DFT results

a-Pr₀.₇Zr₀.₃ON₀.₄₃/GaN insulator-semiconductor interface by r2SCAN (remark: a learned potential made the glass) -> insulator density 5.902 g/cm³, insulator's optical permittivity 5.019
Imm2 SrSi6N8(100) on Fm-3m GeTe(100) by r2SCAN+rVV10 with HSE06 band edges -> valence offset (film less substrate) -2.47 eV, conduction offset (film less substrate) 1.69 eV
a-Al₂O₃ covered by crystalline Hf₃YN₄ by r2SCAN (remark: a learned potential made the glass; this method failed its lab check) -> effective work function 5.383 eV
InAlAs₂(001) covered by Lu₃Si₅ by r2SCAN -> interface energy 0.07 J/m²